formula; symmetry; functional; computed onset above band gap [eV]; onset of direct absorption at 10 per μm [eV]; direct absorption at 589 nm [per μm]; efficiency of an ideal solar cell 0.5 μm thick by direct absorption [%]
monoclinic V3SCl7; Cm; r2SCAN+U+rVV10 shifted to the HSE06 gap; 0.08; 2.71; 0.00; 9.9
monoclinic P3TeO9; Cc; r2SCAN shifted to the HSE06 gap; 1.68; 3.93; 0.00; 0.1
monoclinic K4Se4H2; C2/m; r2SCAN+rVV10 shifted to the HSE06 gap; 0.28; 4.14; 0.00; 5.4
rhombohedral RhCa3O6; R-3; r2SCAN shifted to the HSE06 gap; 0.13; 1.89; 24; 25.8
monoclinic PuTlI4; C2/m; r2SCAN+rVV10 shifted to the HSE06 gap; 0.25; 4.51; 0.00; 9.7
monoclinic HgCuLi2F8; C2/m; r2SCAN shifted to the HSE06 gap; 0.00; 2.19; 0.00; 19.2
monoclinic Cu2Na3O4; P21/c; r2SCAN shifted to the HSE06 gap; 0.14; 2.11; 10; 20.0
monoclinic NiLiO2; C2/m; r2SCAN+U shifted to the HSE06 gap; 0.45; 2.65; 0.00; 8.5